Crystal  Space group  System  Theory  Remark  Result
GaSiO3  P-31m  -  HSE06  -  formation energy -2.17 eV/atom
ordered Sc0.25Al0.75N  P3m1  -3% (0001) biaxial strain, out-of-plane dimension fixed  LDA  -  calculated band gap Eg 2.80 eV
Cu4ZnZr  F-43m  -  r²SCAN  without LO-TO splitting  top zone-centre optical mode 343 cm⁻¹
Zn2InTi3  P4/mmm  -  PET-OMAD-S (machine-learned potential)  -  atomic volume 16.0 Å^3/atom
2H-tantalum disulfide  -  -1.5% uniaxial strain parallel to [11-20]  BEEF-vdW  -  density of states within about 0.2 eV of the Fermi energy 0.796 states/eV per atom; strain energy Es 2.479 meV/atom; uniaxial normal stress (compression negative) -2.497 GPa
In2Te5 (diindium pentatelluride)  I4/m  biaxial ε∥ = -4.5%, (001) plane  LDA  -  wavenumber of the lowest-lying optical phonon at the Brillouin zone centre (negative if imaginary) 34.93 cm⁻¹
ZrSc3Sb2  P-4m2  -  HSE06  doubtful: it includes the strain energy of another functional's geometry  formation energy -0.88 eV/atom
Hf2ReS3Te3  P3m1  -  r²SCAN+rVV10  -  ρ 7.561 g/cm3; avg. NN distance rNN 2.624 angstrom; lattice constant a 3.715 angstrom; c 18.78 angstrom; average distance from the Re site to its 6 nearest neighbors 2.552 angstrom
ordered Al0.5Ga0.5N  P4/mmm  (1+1) SL  HSE06+BSE  -  real part of the complex refractive index at 589 nm with excitonic effects 2.493
HfBaSb2  R-3m  -  PBEsol  -  wavenumber of the lowest-lying optical phonon at the Brillouin zone centre (negative if imaginary) 79.51 cm⁻¹
NiAs-type titanium monosulfide  -  -3.6% uniaxial strain parallel to [1-100]  r²SCAN  -  density of states within about 0.2 eV of the Fermi energy 0.479 states/eV per atom; mean carrier speed at the Fermi energy 2.887 10⁵ m/s; strain energy Es 8.937 meV/atom; uniaxial normal stress (compression negative) -6.375 GPa
HgTl2F2  I4/mmm  -  r²SCAN  -  atomic volume 25.0 Å^3/atom